Within PET-MAD-S 1.6 (machine-learned potential), Ag2AlGaS4 in No. 5 is found to have a volume of 21.4 Å³ per atom.

AsTe in No. 225 (+0.8% axial strain in the [111] direction) was studied in PBE+D3, where its volume equals 26.0 Å³ per atom.